PBE run on CuMn2BiTe4 in Cm finished: magnetic moment = 1.25 μ_B/atom
PBE run on Sc3Mn2OsSi3 in Amm2 finished: magnetic moment = 0.50 μ_B/atom